{"formula": "Zn diffusion along the Σ13 (320)[001] symmetric tilt grain boundary in fcc Cu", "xc": "r2SCAN", "remark": "this method missed its lab check", "energy penalty for substitutional occupancy by Zn relative to its most stable state there [eV]": 0.00, "excess energy of the Zn_Cu–V_Cu defect complex over the most favorable Zn state there [eV]": 0.23, "energy difference between the Zn interstitial or interstitialcy and the most stable state of Zn there [eV]": 0.28}